* clean Ni(111), ordered monolayer of the thiol C12H26S (R-SH → RS* + ½ H2, R = dodecyl), 4.81 molecules per nm², 1 per cell: rev-vdW-DF2 (remark: not checked against measurements; uncertain by about 0.2 μB) change in spin moment of the ferromagnetic slab upon adsorption -0.4 μB per molecule